Compound & System & Method & Remark & ΔH(298 K) relative to separated reactants [kJ mol⁻¹] \\
\hline
encounter complex of CuI and SiH2Cl2 en route to the oxidative-addition product Cu(SiH2Cl)ClI in the gas phase & spin-zero state & PW6B95-D3(BJ)//ωB97X-D3(BJ) & not checked against measurements & -73.1 \\
pre-reaction complex of the gas-phase reaction WCl5 + HOSiH2OSiH2OH → W(OSiH2OSiH2OH)Cl4 + HCl & doublet; path: proton relay through the neighboring OH; second reactant: a molecular model of a pair of neighbouring silanols; surface modeled: silica & r²SCAN-D4//ωB97X-D3(BJ) & not checked against measurements; strong spin-orbit coupling is left out & -81.2 \\
reactant complex of the gas-phase protolysis Cu(acac)2 + HCl → Cu(acac)Cl + Hacac & doublet; Hacac: acetylacetone (enol), acac: acetylacetonate & PW6B95-D3(BJ)//ωB97X-D3(BJ) & not checked against measurements & -31.8 \\
reactant complex of the gas-phase reaction Hf(CH3O)3Cp + Si(OH)2(OSiH3)2 → Hf(OSi(OH)(OSiH3)2)(CH3O)3 + CpH & singlet; second reactant: a molecular model of a geminal silanol; surface modeled: silica & r²SCAN-D4//ωB97X-D3(BJ) & not checked against measurements & -63.3 \\
product complex of the gas-phase reaction Si(CH3)3(NHSi(CH3)3) + Si(OH)(OSiH3)3 → Si(CH3)3(OSi(OSiH3)3) + Si(CH3)3(NH2) & singlet; second reactant: a molecular model of a lone silanol; surface modeled: silica & r²SCAN-D4//ωB97X-D3(BJ) & not checked against measurements & -90.4 \\
the product complex of the gas-phase protolysis MoH2Cp2 + N2H4 → MoH(NH2NH)Cp2 + H2 & singlet & PBE0-D3(BJ)//ωB97X-D3(BJ) & not checked against measurements & 164.7 \\
an intermediate of the gas-phase oxidative addition Ru(C6H6) + H2 → RuH2(C6H6) & triplet, with both the old and the new bonds & PBE0-D3(BJ)//ωB97X-D3(BJ) (ωB97X-V for some structures) & not checked against measurements & -83.7 \\
product complex of the gas-phase reaction Si(CH3)2(N(CH3)2)2 + HOSiH2OSiH2OH → Si(CH3)2(N(CH3)2)(OSiH2OSiH2OH) + HN(CH3)2 & singlet; second reactant: a molecular model of a pair of neighbouring silanols; surface modeled: silica & ωB97M-V//ωB97X-D3(BJ) & not checked against measurements & -128.7 \\
reactant complex (RC) for the abstraction AlH(CH3)2(g) + Cl(g) → AlH(CH2)(CH3)(g) + HCl(g) & doublet spin state & PBE0-D3(BJ)//ωB97X-D3(BJ) & not checked against measurements & -200.6 \\
intermediate of the gas-phase ligand exchange MoO2Cl2 + Al(N(CH3)2)3 → MoO2(N(CH3)2)Cl + Al(N(CH3)2)2Cl & total spin 0, having both the existing and the new bonds & ωB97M-V//ωB97X-D3(BJ) & not checked against measurements & -137.4 \\
product complex (PC) for the ligand exchange AlCl3(g) + AlI3(g) → AlCl2I(g) + AlClI2(g) & spin-zero state & PW6B95-D3(BJ)//ωB97X-D3(BJ) & not checked against measurements & -123.7 \\
precursor complex in the gas-phase ligand metathesis of RhCl(PF3)2 with BH3 giving RhH(PF3)2 and BH2Cl & spin-zero state & ωB97M-V//ωB97X-D3(BJ) & not checked against measurements & -97.0 \\
intermediate minimum on the potential energy surface for the gas-phase ligand exchange TaF5 + AlI3 → TaF4I + AlFI2 & total spin 0, having both the existing and the new bonds & PBE0-D3(BJ)//ωB97X-D3(BJ) & not checked against measurements & -101.3 \\
precursor complex in the gas-phase ligand metathesis of ZrCl4 with Zn(C2H5)2 giving Zr(C2H5)Cl3 and Zn(C2H5)Cl & spin-zero state & PW6B95-D3(BJ)//ωB97X-D3(BJ) & not checked against measurements & -32.1 \\
product complex (PC) for the ligand exchange ScBr3(g) + AlCl3(g) → ScBr2Cl(g) + AlBrCl2(g) & spin-zero state & r²SCAN-D4//ωB97X-D3(BJ) & not checked against measurements & -158.7 \\
reactant complex of the gas-phase oxidative addition Rh(acac) + SiH2Cl2 → RhH(SiHCl2)(acac) & triplet; acac: acetylacetonate & PW6B95-D3(BJ)//ωB97X-D3(BJ) & not checked against measurements; a ground state's spin is unsure & -85.0 \\